DFT results

DFT (PBEsol) gives Sr2Zn3Al in P-6m2 a bulk modulus of 41 GPa.